First-principles data

When one P atom filling a single Al vacancy 2.2 Å beneath the Al/Ir-terminated (110) facet of IrAl is calculated with r2SCAN+rVV10 on rescaled rev-vdW-DF2 geometries (remark: the same calculation in rev-vdW-DF2 missed its lab check on pure metals), the substitution energy of P for Al (P referenced to gas-phase PH$_{3}$ minus 3/2 H$_{2}$, Al to solid Al) is 2.04 eV and the energy of the impurity at this site relative to the same kind of site 4.4 Å deep (negative means more stable here) is -0.88 eV.
We ran scalar-relativistic r2SCAN on the Be–Sc pair (neutral atoms, isolated) (lowest state identified, negative values mean the scandium end is negative) and found that its net electric dipole at a pair distance of 0.3 Å is 0.45 D, its net electric dipole at a pair distance of 0.35 Å is 0.30 D, its net electric dipole at a pair distance of 0.4 Å is 0.08 D, its net electric dipole at a pair distance of 0.45 Å is -0.22 D, its net electric dipole at a pair distance of 0.5 Å is -0.55 D and its net electric dipole at a pair distance of 0.6 Å is 2.73 D.